MVS predicts that a (11-20) slab of Al2AgPtTi2 in P-6m2, no. 187 (film 4.4 angstroms in thickness) has a density of states within about 0.2 eV of the Fermi level of 1.124 states/eV per atom.